Calculated properties

1. zincblende SiGe (F$\bar{4}$3m), Ga–Ga defect pair (Ga$_{Si}$–Ga$_{Si}$), an ordered alloy, charge -1, spin 1/2, about C2v symmetry, nucleus: Si with 4 Ge at 2.39 to 2.41 Å, 6.1 Å from the atom with the most spin, mean of 4 alike: r2SCAN on HSE06 geometries (remark: the cell is far too small for this state) spin density integrated over the atom's Voronoi cell 0.009 electrons
2. amorphous indium gallium zinc oxide with an atomic ratio of In:Ga:Zn = 2:3:1, In atom (bonded to 5 O at 2.06 to 2.22 Å), defect-free, quenched sample 4: r2SCAN with semicore states (remark: such values missed their lab check, which had only other elements; a learned potential made the glass; the sign means little, as η is near 1) C_Q(¹¹⁵In) 154 MHz
3. amorphous SiOₓ with x = 1.5 (modelled as Si44O66), reaction Si-O + H2 → Si-H + H-O of one molecule with one Si-O bond, at one 1.62 Å bond picked as typical, with the attacked Si bonded to 3 O and 1 Si, and the leaving O to 2 Si at an angle of 148° to the bond: r2SCAN on r2SCAN+rVV10 geometries (remark: barely checked against measurements; the glass is a bond-switching model; probably about 0.2 eV too low, to judge by coupled cluster on molecules) energy of the activated complex relative to the free gas and the bare glass 2.74 eV, transition-state energy above the molecule's lowest state beside the bond 2.69 eV
4. wurtzite AlN (P6$_{3}$mc), Be–Sc defect pair (Be$_{Al}$–Sc$_{Al}$), charge +1, spin 1, about C1 symmetry: PBEsol on HSE06 geometries (remark: not a gapped ground state in this method) net spin magnetization summed over all Al sites 0.05 electrons, net spin magnetization summed over all Be sites 0.01 electrons, net spin magnetization summed over all N sites 1.90 electrons, net spin magnetization summed over all Sc sites 0.05 electrons
5. monoclinic HfO$_{2}$, In–Mg defect pair (In$_{Hf}$–Mg$_{Hf}$), charge -1, atom: In with 6 O at 2.09 to 2.32 Å, part of the defect: PBEsol ΔSCF on r2SCAN geometries (remark: such values missed their lab check, which had only other elements) ΔE$_{B}$(In 3d) relative to In_Hf (q = -1) 0.27 eV
6. 6-coordinate surface site on α-AlF$_{3}$(01$\bar{1}$2), ligand transfer F* + HI → I* + HF, which hands I to a top Al atom (originally bonded to 6 F), 1.92 nm² cell: HSE06-D3(BJ)//r2SCAN+rVV10 (remark: not checked against measurements) adsorption energy before reaction (negative if bound) -0.82 eV, reaction energy from the separated reactants to the separated products 0.31 eV, reaction energy before product desorption, relative to the separated reactants -1.08 eV, product desorption energy 1.39 eV
7. zincblende InP (F$\bar{4}$3m), Fe-on-In substitution, charge -1, spin 2, about D2d symmetry, nucleus: In with 4 P at 2.56 Å, 8.34 Å from the atom with the most spin, mean of 8 alike: HSE06 spin density integrated over the atom's Voronoi cell 0.001 electrons
8. cubic diamond (C), Al–B defect pair (Al$_{C}$–B$_{C}$), charge -1, spin 1/2, about C3v symmetry, nucleus: C with 1 B at 1.54 Å and 3 C at 1.54 Å, 1.54 Å from the atom with the most spin, mean of 3 alike: DD-PBE0 on HSE06 geometries isotropic HFCC for ¹³C -10.3 MHz, axial component b of the carbon-13 hyperfine tensor (A∥ = a + 2b) 2.80 MHz, spin density integrated over the atom's Voronoi cell 0.019 electrons
9. α-Al2O3 (R-3c), F on O's site next to F on O's site, charge +1, spin 1/2, about C2 symmetry, nucleus: F with 2 Al at 1.80 to 1.86 Å, part of the defect, 2.38 Å from the atom with the most spin, mean of 2 alike: HSE06 (remark: this charge is never the stable one; in a test radical the isotropic part was over 25% off the all-electron value) ¹⁹F hyperfine A-tensor eigenvalue with the smallest absolute value 1309 MHz, intermediate-magnitude principal value of the ¹⁹F hyperfine tensor 1315 MHz, largest-magnitude principal value of the ¹⁹F hyperfine tensor 1624 MHz, core-polarisation correction to a$_{iso}$(¹⁹F) -42.5 MHz
10. CH3C(CH)O adsorbed on Al/Ru-terminated RuAl(110): optB88-vdW//rev-vdW-DF2 (remark: the same calculation in rev-vdW-DF2 missed its lab check) E$_{f}$ [CH$_{4}$(g)/H$_{2}$O(g)/H$_{2}$(g) reference] 1.95 eV
11. amorphous indium gallium zinc oxide with an atomic ratio of In:Ga:Zn = 2:1:2, O atom (bonded to 2 In and 1 Ga; 3.04 Å from the defect) at an O vacancy holding two H (charge +2; as one H on metal and a hydroxyl; the missing O was bonded to 3 In and 1 Zn; nearest metals Zn at 1.9 Å, In at 2.1 Å, In at 2.2 Å, Ga at 3.7 Å and In at 3.8 Å): HSE06 on r2SCAN geometries (remark: such values missed their lab check; a learned potential made the glass) nuclear quadrupole coupling constant C_Q of ¹⁷O 2.68 MHz
12. pristine GaAs(110), surface As atom (bonded to 3 Ga and As; 0.2 Å below the adsorbate-free surface's top heavy atom) beside reacted N2O (split into N2 (with no bond to the surface) and O (on Ga)), coverage 0.74 per nm²: r2SCAN ΔSCF on r2SCAN+rVV10 geometries (remark: its lab check passed, but had no case like this; its calibration, in a metal, may not carry over; other products may be lower) BE(As 3d5/2) relative to E$_{vac}$ of the surface prior to adsorption (single-line experimental calibration) 46.20 eV
13. bare Cu(111), C atom (bonded to O and Co; one of 2 alike) of intact adsorbed Co2(CO)8, coverage 1.14 per nm²: RPBE ΔSCF on r2SCAN+rVV10 geometries (remark: its lab check passed, but had no case like this; at best metastable, as a reacted form is lower; a charge-transfer final state, so the main line may lie higher) C 1s BE (vs. E$_{F}$, one-point calibration to experiment) 286.45 eV
14. β-Ga$_{2}$O$_{3}$ (C2/m), Fe–Sn defect pair (Fe$_{Ga}$–Sn$_{Ga}$), in its lowest form at each charge: DD-r2SCAN (remark: not checked against measurements) transition level ε(+1/0) measured from the VBM 4.20 eV, pressure coefficient of the (+1/0) transition level relative to the valence band maximum 16 meV/GPa, d[E$_{C}$ − ε(+1/0)]/dP 28 meV/GPa
15. a-InZnO (In:Zn = 2:1), In atom (bonded to 4 O at 2.03 to 2.09 Å), defect-free, quenched sample 8: r2SCAN with semicore states (remark: such values missed their lab check, which had only other elements; a learned potential made the glass) C_Q(¹¹⁵In) 274 MHz
16. hydrogen at an interstitial site near the junction of monoclinic-phase HfO$_{2}$(001) and amorphous SiO$_{2}$, 0.2 Å into the amorphous SiO2 from interface 2, bonded to 1 O at charge +2, bonded to 1 Hf + 1 Si at charge -1, Fermi level at the VBM of monoclinic HfO2, against H2 molecules: HSE06 (remark: one site in one model; not checked against measurements) ΔH$_{f}$ (q = +2) -2.62 eV, ΔH$_{f}$ (q = +1) -2.96 eV, ΔH$_{f}$ (q = -1) 5.42 eV
17. GaN (P6$_{3}$mc), F_N at a c-type screw threading dislocation, Burgers vector [0001], line along [0001], lowest core structure found, one defect per 10.4 Å of line: HSE06 on r2SCAN geometries (remark: the same calculation in r2SCAN missed its lab check in Si) defect–dislocation binding energy for q = +2, positive for attraction 2.34 eV, defect–dislocation binding energy for q = 0, positive for attraction 4.34 eV
18. β-Si3N4(0001) with 6.0 NH2 and 6.0 NH per nm², Cl atom (bonded to Ta; accepting an H bond from N; one of 4 alike) of intact adsorbed TaCl5, coverage 0.67 per nm²: HSE06 ΔSCF on r2SCAN+rVV10 geometries (remark: not checked against measurements; a bond of the surface opens) E$_{B}$(Cl 2p3/2) minus mean E$_{B}$ of the 5 Cl bonded to Ta in gaseous TaCl$_{5}$ -3.99 eV
19. (101) face of alpha-cristobalite SiO$_{2}$ carrying 4.9 hydroxyls per square nanometre as single silanols, Sb atom (in C4H11N2Sb; bonded to 2 N, and to O of the surface) of the adsorbed product of the step O-Sb(NMe2)2* + H → O-Sb(NMe2)(NMeCH2)* + H2 (earlier: Sb(NMe2)3 binds at O-H and loses NMe2 as HNMe2), coverage 0.61 per nm²: HSE06 ΔSCF on r2SCAN+rVV10 geometries (remark: its lab check passed, but had no case like this; its calibration, in a metal, may not carry over; the product may have lower forms; less sure, as electrons probably drifted into a level that the hole pulls down) BE(Sb 3d5/2) relative to E$_{vac}$ of the surface prior to adsorption (single-line experimental calibration) 535.77 eV
20. reaction CN* → C* + N* on Si-terminated HfSi(210) (axes b < c < a): harmonic transition-state theory on optB88-vdW//rev-vdW-DF2 (remark: the same calculation in rev-vdW-DF2 missed its lab check on barriers; the surface itself rearranges) decadic logarithm of the forward rate coefficient in s⁻¹ at 200 °C 6.1, decadic logarithm of the forward rate coefficient in s⁻¹ at 300 °C 7.3, decadic logarithm of the forward rate coefficient in s⁻¹ at 400 °C 8.2, log10(k$_{rev}$/s⁻¹) at 300 °C, per site at unit coverages 4.3
21. MgZn$_{3}$Se$_{4}$ (P$\bar{4}$3m), Au at an interstitial site, an ordered alloy: r2SCAN d$_{NN}$(Au–Se) at q = +1 2.39 angstrom, d$_{NN}$(Au–Zn) at q = -1 2.69 angstrom
22. amorphous indium gallium zinc oxide with an atomic ratio of In:Ga:Zn = 1:2:1, O atom (bonded to 2 In and 2 Zn at 1.90 to 2.22 Å), defect-free, quenched sample 5: LAK on r2SCAN geometries (remark: such values missed their lab check; a learned potential made the glass; the sign means little, as η is near 1) nuclear quadrupole coupling constant C_Q of ¹⁷O 1.22 MHz
23. rutile TiO2 (P42/mnm), Tc on Ti's site, net spin 2 μB at charge -1 and 3 μB at charge -2: HISS (remark: a lower electronic state was found; depends on the cell's size; such values missed their lab check) vertical absorption energy for exciting an electron from the defect at charge -2 to the conduction band 1.89 eV
24. a-InZnO (In:Zn = 1:2), Zn atom (bonded to 4 O; 3.21 Å from the defect) at an O vacancy (charge +2; the missing O was bonded to 3 Zn; nearest metals Zn at 2.1 Å, Zn at 2.2 Å, Zn at 2.8 Å, Zn at 2.8 Å and Zn at 3.2 Å): r2SCAN (remark: not checked against measurements; a learned potential made the glass; without the cell's charged background, about 0.2 eV higher per unit of positive charge; with the core hole its sign may differ) Zn 1s binding energy shift in the initial-state approximation, relative to the Zn mean in the pristine film 0.27 eV, initial-state Zn 1s core-level binding energy shift relative to the same atom in the defect-free structure -0.03 eV
25. a-InZnO (In:Zn = 1:1), Zn atom (bonded to 4 O at 1.93 to 2.05 Å), defect-free, quenched sample 5: LAK on r2SCAN geometries (remark: such values missed their lab check; a learned potential made the glass) QCC C_Q for Zn-67 17.1 MHz
26. A-type La$_{2}$O$_{3}$, Sb-on-La substitution, net spin 0 μB at charge +2 and 1 μB at charge +1, in a metastable form at charge +1: DD-r2SCAN (remark: one charge is never the lowest (negative U); one vibration describes it poorly; the host also self-traps holes; such values missed their lab check) emission FWHM at 0 K for hole capture in charge state +1 0.42 eV
27. the reaction Rh(C2H4)2(acac)* → Rh(C2H4)2* + acac* on Rh(111) precovered with 10.2 O per nm², 1.57 nm² cell, acac: acetylacetonate: harmonic transition-state theory on RPBE//rev-vdW-DF2 (remark: includes a transfer of charge that depends on the cell, and is probably overstated; may be too fast, as any rise to the separated fragments isn't counted; the reactant is unbound in this method, so this means little) decadic logarithm of the forward rate coefficient in s⁻¹ at 200 °C -5.7, decadic logarithm of the forward rate coefficient in s⁻¹ at 300 °C -2.3, decadic logarithm of the forward rate coefficient in s⁻¹ at 400 °C 0.1
28. the aqueous cleavage of the Si-Ge bond of Si(OH)F2-GeH3 (a cluster model of SiGe) by HF, 3 further explicit waters, etchant at 1 mol/L, associative path: ωB97M-V/C-PCM//B3LYP-D4 (remark: this method missed its lab check; ωB97M-V's barriers for Ge and SiGe are far above those from measured etch rates) ΔG‡(25 °C, largest rise from reactants or any earlier minimum) 82.4 kJ/mol, lg(k/s⁻¹) per bond from Eyring theory at 25 °C and c(etchant) = 1 mol/L -1.6
29. a-GaZnO (Ga:Zn = 1:1), O atom (bonded to 3 Ga; 2.56 Å from the defect) at interstitial H (charge +1; as a hydroxyl; nearest metals Ga at 2.3 Å, Ga at 2.3 Å, Zn at 2.4 Å, Ga at 2.7 Å and Zn at 3.0 Å): r2SCAN (remark: not checked against measurements; a learned potential made the glass; includes a lasting rearrangement of the glass; without the cell's charged background, about 0.2 eV higher per unit of positive charge; with the core hole its sign may differ) O 1s binding energy shift in the initial-state approximation, relative to the O mean in the pristine film 0.21 eV, initial-state O 1s core-level binding energy shift relative to the same atom in the defect-free structure 0.16 eV
30. a-InGaZnO$_{4}$ terminated by OH at an areal density of 6.9 nm⁻², band of the bend of OH bonded to Ga and In (the highest in wavenumber of 3 such; one mode per cell) at the reacting site after the step O-H* + AlMe3 → O-AlMe2* + CH4, 1.2 nm² cell: r2SCAN+rVV10 (remark: such values missed their lab check in r2SCAN+rVV10; one small patch, and a learned potential made the glass; the product may have lower forms) harmonic frequency ω 1034 cm^-1, ω$_{harm}$ (D in place of H) 766 cm^-1
31. oxygen vacancy near the a-La$_{2}$O$_{3}$/a-HfO$_{2}$ interface, 0.4 Å into the amorphous La2O3 from interface 2, at a site bonded to 1 Hf + 3 La: HSE06 (remark: one site in one model) M$_{tot}$ (spin) for charge state +1 1 Bohr magnetons, shortest Hf-La distance across the vacancy in charge state +1 3.57 angstrom, highest Hirshfeld atomic spin density, on Hf, q = +1 0.31 Bohr magnetons
32. Cl_O in amorphous In-Ga-Zn-O (In:Ga:Zn = 4:1:1): HSE06 (relaxed in HSE06) (remark: a learned potential made the glass; not checked against measurements; the sites that gave a value needn't be typical) standard deviation over sites of the reaction energy for filling the O vacancy from ½Cl$_{2}$ (charge +2 when empty, +1 when filled, Fermi level at the CBM) 0.61 eV